With transition-state theory on HSE06-D3(BJ)//r²SCAN+rVV10, we obtain for the reaction O-H* + Ru(acac)2(CO)2 → O-Ru(acac)(CO)2* + Hacac (Ru(acac)2(CO)2 = bis(acetylacetonato)dicarbonylruthenium) at a full inhibitor layer of (dimethylamino)trimethylsilane (bound by SiMe3(NMe2) + H* → SiC3H9* + C2H7N; 0.7 per nm²) on methylated amorphous SiO2 with 2.8 Si-CH3/nm² and 1.4 OH/nm² (model of SiOCH) (1.45 nm² cell, gas at 10 Pa) (remark: not checked against measurements; from a constrained structure, not a true saddle; one patch of a glass that a learned potential made; the slab may have a lower form; the top may be a constrained point on the way into the layer; with estimated vibrations) a log10 of net reaction events per site per second at 150 °C, disregarding competing reactions of -17.9, a log10 of net reaction events per site per second at 250 °C, disregarding competing reactions of -15.1 and a log10 of net reaction events per site per second at 350 °C, disregarding competing reactions of -13.2.
Calculations on the reaction [C5H7O2]* + Mo(PhEt)2 → [C5H7O2]Mo(PhEt)* + PhEt (Mo(PhEt)2 = bis(ethylbenzene)molybdenum) at a full inhibitor layer of acetylacetone (enol) (bound by Hacac + NH2* → C5H7O2* + NH3; 3.4 per nm²), less one molecule per cell, on a-Si3N4 with 4.3 NH2/nm² and 4.3 NH/nm² (1.16 nm² cell, gas at 10 Pa) with transition-state theory on HSE06-D3(BJ)//r²SCAN+rVV10 (remark: not checked against measurements; crowded by its periodic images; from a constrained structure, not a true saddle; its edge-sharing tetrahedra may be unusually reactive; one patch of a glass that a learned potential made; the slab has a lower form; the top may be a constrained point on the way into the layer; with estimated vibrations) yield a log10 of net reaction events per site per second at 150 °C, disregarding competing reactions of -13.4, a log10 of net reaction events per site per second at 250 °C, disregarding competing reactions of -11.4 and a log10 of net reaction events per site per second at 350 °C, disregarding competing reactions of -10.1.